Simulation summary

compound  system  functional  remark  result
amorphous SiO2 surface bearing 4.1 OH groups per nm²  reaction [C4H9O3P]H* + Hf(NEtMe)4 → [C4H9O3P]Hf(NEtMe)3* + HNEtMe (Hf(NEtMe)4 = tetrakis(ethylmethylamido)hafnium) at a full inhibitor layer of butylphosphonic acid (bound by BuPO3H2 + OH* → PC4H10O3* + H2O; 3.4 per nm²), less one molecule per cell,, 1.45 nm² cell  optB88-vdW//r2SCAN+rVV10  not checked against measurements; a chelated product may be lower; one patch of a glass that a learned potential made; the slab has a lower form  reaction energy (from the separated reactants to the adsorbed products) -3.15 eV; reaction energy (from the separated reactants to the separated products) -2.42 eV
amorphous In-Ga-Zn oxide (In:Ga:Zn = 1:3:2)  Ga atom (bonded to 4 O; 3.32 Å from the defect) at an O vacancy holding two H (charge +2; as one H on metal and a hydroxyl; the missing O was bonded to 2 Ga and 1 Zn; nearest metals Ga at 1.9 Å, Ga at 2.0 Å, Zn at 2.9 Å, Ga at 3.3 Å and Ga at 3.3 Å)  LAK on r2SCAN geometries  such values missed their lab check; a learned potential made the glass  quadrupole coupling C_Q of ⁷¹Ga 21.8 MHz
Ba-doped Pbcn HfO2 (3.12 cat.% Ba) with compensating O vacancies on 1.56% of O sites  clamped to the polar phase's (001) plane at -3% biaxial strain, in its own lowest orientation, one quasi-random Hf31BaO63 cell  HSE06 on r2SCAN+rVV10 geometries  not checked against measurements  energy relative to the polar Pca21 film -63.6 meV per formula unit
the reaction SiH2* → SiH* + H* on Si-terminated ZrSi2(021) (axes c < a < b)  -  rev-vdW-DF2  not checked against measurements  reaction energy (each species adsorbed separately) -0.47 eV